We ran LAK on r²SCAN geometries on a Ga atom (bonded to 4 O; 3.99 Å from the defect) at an O vacancy (charge +2; the missing O was bonded to 3 In and 1 Ga; nearest metals In at 2.4 Å, In at 2.6 Å, Ga at 2.7 Å, In at 3.0 Å and Zn at 3.6 Å) in InGaZnO4 (amorphous, low density, 4.75 g/cm³) (remark: such values missed their lab check; a learned potential made the glass; the structure isn't a minimum in HSE06; includes a lasting rearrangement of the glass) and found that its ⁷¹Ga quadrupolar coupling constant C_Q is -25.2 MHz.